DFT results

formula	symmetry	theory	result
Rb2PdIBr3	Amm2	r²SCAN+rVV10	electron density of states mass 1.2 m_e; effective density of conduction states at 300 K 3.3e+19 per cm³; distance to the next conduction band 3.93 eV; hole mass 2.9 m_e; hole density of states mass 5.7 m_e; effective density of valence states at 300 K 3.4e+20 per cm³
FePt3	C2/m	r2SCAN	states at the Fermi level 0.82 per eV per atom
SrTiSi3O9	P-6c2	r2SCAN	energy above hull 8 meV/atom; cohesive energy 6.47 eV/atom; density 3.35 g/cm³
TaMo3	Immm	r2SCAN	states at Fermi level with spin-orbit coupling 0.43 per eV per atom
FePSe	P21/c	r2SCAN	bulk modulus 147 GPa
Ag2MnCr2S6	C2/m	r2SCAN	elastic constant (C11) 114 GPa; elastic constant (C12) 29.1 GPa; elastic constant (C13) 38.0 GPa; elastic constant (C22) 112 GPa; elastic constant (C23) 27.6 GPa; elastic constant (C33) 155 GPa
SbAs3	R-3m	r²SCAN+rVV10	shear modulus 22.4 GPa; Young's modulus 56.5 GPa; Poisson ratio 0.26; density 5.86 g/cm³; hydrostatic bulk modulus 31.8 GPa; universal anisotropy index 5.8
Fe3RhIr12	P4/mmm	r2SCAN	states at Fermi level with spin-orbit coupling 0.86 per eV per atom; cohesive energy with spin-orbit coupling 6.06 eV/atom